DFT results

Crystal  Symmetry  Case  measured  Method  Remark  Result
CdGa<sub>4</sub>Bi<sub>4</sub>Te  R3m  under biaxial strain of +3% in the (11-20) plane, other dimensions fixed  -  r2SCAN meta-GGA  -  minimum optical phonon frequency ω<sub>min</sub> at the Γ point (imaginary modes negative) 23.10 cm⁻¹
RaSrBr<sub>4</sub>  R-3m  (0001) biaxial strain, ε = +2%  -  r2SCAN meta-GGA  -  minimum optical phonon frequency ω<sub>min</sub> at the Γ point (imaginary modes negative) 41.10 cm⁻¹; average ε<sub>∞</sub> 3.026; static refractive index n(0) averaged over directions 1.740; refractive index difference n<sub>e</sub> − n<sub>o</sub> -0.002
cubic CaSiO<sub>3</sub> perovskite  -  uniaxially strained by +2% along [001], zero transverse strain  unstrained CaSiO3 (wollastonite, P-1): refractive index = 1.632 (at 589 nm, single listed value); unstrained CaSiO3 (wollastonite, triclinic, P-1): size of the birefringence = 0.014 (at 589 nm, natural mineral)  DFT-LDA  -  minimum optical phonon frequency ω<sub>min</sub> at the Γ point (imaginary modes negative) 201.3 cm⁻¹; average ε<sub>∞</sub> 3.832; static refractive index n(0) averaged over directions 1.958; refractive index difference n<sub>e</sub> − n<sub>o</sub> 0.008
CrFeSe<sub>2</sub>  P-4m2  -  -  r²SCAN+rVV10  not the ground state; doubtful  minimum optical phonon frequency ω<sub>min</sub> at the Γ point (imaginary modes negative) -171.7 cm⁻¹
A15 Nb<sub>3</sub>Ir  -  under biaxial strain of +1% in the (001) plane, other dimensions fixed  -  r2SCAN meta-GGA  -  minimum optical phonon frequency ω<sub>min</sub> at the Γ point (imaginary modes negative) 109.3 cm⁻¹
Hf<sub>2</sub>PbC MAX phase  -  -  -  r2SCAN meta-GGA  -  minimum optical phonon frequency ω<sub>min</sub> at the Γ point (imaginary modes negative) 44.74 cm⁻¹
orthorhombic Cs2PtCl2Br2  Pmm2  -3% biaxial strain parallel to (001)  -  r2SCAN meta-GGA  -  minimum optical phonon frequency ω<sub>min</sub> at the Γ point (imaginary modes negative) 51.19 cm⁻¹; average ε<sub>∞</sub> 2.727; static refractive index n(0) averaged over directions 1.651
Cs<sub>2</sub>ZrCl<sub>6</sub>  P-3m1  uniaxial strain ε = +1.5% along [1-100]  -  DFT (PBEsol)  -  minimum optical phonon frequency ω<sub>min</sub> at the Γ point (imaginary modes negative) 40.45 cm⁻¹
ZrHfNbN<sub>3</sub>  P3m1  (0001) biaxial strain, ε = -2.25%  -  DFT (PBEsol)  -  minimum optical phonon frequency ω<sub>min</sub> at the Γ point (imaginary modes negative) 126.0 cm⁻¹
YZrSb<sub>2</sub>  R-3m  -  -  PET-OMAD-S (machine-learned potential)  -  minimum optical phonon frequency ω<sub>min</sub> at the Γ point (imaginary modes negative) 131.3 cm⁻¹
Na3HF2  Immm  -  -  r2SCAN meta-GGA  -  minimum optical phonon frequency ω<sub>min</sub> at the Γ point (imaginary modes negative) 158.9 cm⁻¹; average ε<sub>∞</sub> 2.090; static refractive index n(0) averaged over directions 1.446
In<sub>4</sub>AlP<sub>4</sub>Bi  Imm2  -  -  DFT (PBEsol)  -  minimum optical phonon frequency ω<sub>min</sub> at the Γ point (imaginary modes negative) 18.76 cm⁻¹; mean phonon thermal conductivity κ<sub>ph</sub> at a temperature of 300 K 3.676 W/(m K); average lattice thermal conductivity of the isotopically pure crystal at room temperature 3.681 W/(m K)
MgCdHg<sub>2</sub>Se<sub>4</sub>  P3m1  -  -  PET-OMAD-S+D3(BJ) (machine-learned potential)  -  minimum optical phonon frequency ω<sub>min</sub> at the Γ point (imaginary modes negative) 13.22 cm⁻¹
NbTi<sub>2</sub>InB  P4/mmm  -  -  DFT (PBEsol)  -  minimum optical phonon frequency ω<sub>min</sub> at the Γ point (imaginary modes negative) 126.7 cm⁻¹; ρ<sub>ph</sub>(300 K) in the ab plane 91.40 uOhm cm; e-ph resistivity at room temperature (I ∥ c) 72.30 uOhm cm; electron-phonon coupling strength λ 0.632; electron mean free path at room temperature 2.049 nm
K3F2Br  Immm  +4.5% uniaxial strain along [100], other dimensions held  -  SG4  -  minimum optical phonon frequency ω<sub>min</sub> at the Γ point (imaginary modes negative) 41.25 cm⁻¹; average ε<sub>∞</sub> 2.176; static refractive index n(0) averaged over directions 1.475
TaNbPt2  C2/m  +2.4% biaxial strain in the (001) plane  -  DFT (PBEsol)  -  minimum optical phonon frequency ω<sub>min</sub> at the Γ point (imaginary modes negative) 62.00 cm⁻¹
CoPd<sub>3</sub>  P4/mmm  under biaxial strain of +2% in the (001) plane, other dimensions fixed  -  r2SCAN meta-GGA  -  minimum optical phonon frequency ω<sub>min</sub> at the Γ point (imaginary modes negative) 93.26 cm⁻¹
L12 FePt3  Pm-3m  +3% uniaxial strain along [110]  -  DFT (PBEsol)  not the ground state  minimum optical phonon frequency ω<sub>min</sub> at the Γ point (imaginary modes negative) 91.27 cm⁻¹
Ti<sub>2</sub>MoVN<sub>4</sub>  P3m1  -  -  DFT (PBEsol)  -  minimum optical phonon frequency ω<sub>min</sub> at the Γ point (imaginary modes negative) 156.5 cm⁻¹
MgGe<sub>2</sub>Zn<sub>2</sub>O<sub>5</sub>  R3m  -  -  SevenNet-l3i5 (machine-learned potential)  -  minimum optical phonon frequency ω<sub>min</sub> at the Γ point (imaginary modes negative) -34.95 cm⁻¹
Be2Ge2P3As  C2  -  -  DFT (PBEsol)  -  minimum optical phonon frequency ω<sub>min</sub> at the Γ point (imaginary modes negative) 119.4 cm⁻¹
Ge  P4<sub>3</sub>2<sub>1</sub>2  -  -  DFT (PBEsol)  -  minimum optical phonon frequency ω<sub>min</sub> at the Γ point (imaginary modes negative) 49.15 cm⁻¹
SrPdCl<sub>6</sub>  R-3  -  -  PET-MAD-S 1.6+D3(BJ) (machine-learned potential)  -  minimum optical phonon frequency ω<sub>min</sub> at the Γ point (imaginary modes negative) 82.11 cm⁻¹
Rb<sub>4</sub>HCl<sub>2</sub>Br  P2/m  uniaxial strain ε = -0.5% along [100]  -  DFT (PBEsol)  -  minimum optical phonon frequency ω<sub>min</sub> at the Γ point (imaginary modes negative) 35.89 cm⁻¹
LaCuAl<sub>2</sub>Ga  I4mm  (001) biaxial strain, ε = -3%  -  MACE-MPA-0 (machine-learned potential)  -  minimum optical phonon frequency ω<sub>min</sub> at the Γ point (imaginary modes negative) 109.9 cm⁻¹
Hf<sub>2</sub>N<sub>2</sub>Se  P6<sub>3</sub>/mmc  -  -  PET-OMat-S (machine-learned potential)  -  minimum optical phonon frequency ω<sub>min</sub> at the Γ point (imaginary modes negative) 52.13 cm⁻¹
CuV2O6  P-1  +1% uniaxial strain along [001], other dimensions held  -  MACE-MPA-0+D3(BJ) (machine-learned potential)  -  minimum optical phonon frequency ω<sub>min</sub> at the Γ point (imaginary modes negative) 101.3 cm⁻¹
NbVCo2Sb2  P-4m2  -  -  DFT (PBEsol)  -  minimum optical phonon frequency ω<sub>min</sub> at the Γ point (imaginary modes negative) 97.67 cm⁻¹
RbVTe<sub>3</sub>  C222<sub>1</sub>  -  -  DFT (PBEsol)  -  minimum optical phonon frequency ω<sub>min</sub> at the Γ point (imaginary modes negative) 33.93 cm⁻¹
LaAu<sub>2</sub>ZnGa<sub>2</sub>  P-3m1  -  -  DFT (PBEsol)  -  minimum optical phonon frequency ω<sub>min</sub> at the Γ point (imaginary modes negative) 55.80 cm⁻¹; ρ<sub>ph</sub>(300 K) in the ab plane 29.18 uOhm cm; e-ph resistivity at room temperature (I ∥ c) 58.53 uOhm cm; electron-phonon coupling strength λ 0.742; electron mean free path at room temperature 4.161 nm
fluorite-type FeSi<sub>2</sub>  -  (001) biaxial strain, ε = +1.2%  -  WC  -  minimum optical phonon frequency ω<sub>min</sub> at the Γ point (imaginary modes negative) 295.1 cm⁻¹
Zr2PtS4Se2  P3m1  -  -  r²SCAN+D3(BJ)  doubtful  minimum optical phonon frequency ω<sub>min</sub> at the Γ point (imaginary modes negative) 23.85 cm⁻¹